- a-Ga-Zn-O (cation ratio Ga:Zn = 1:1), defect-free: HSE06 ΔSCF on r2SCAN geometries (remark: such values missed their lab check; a learned potential made the glass) change in the mean O 1s − Zn 2p binding-energy difference relative to crystalline ZnO, highest of 8 quenched samples 0.03 eV, run-to-run scatter (1σ, 8 melt-quench runs) of the change in average ΔEB(O 1s − Zn 2p) 0.09 eV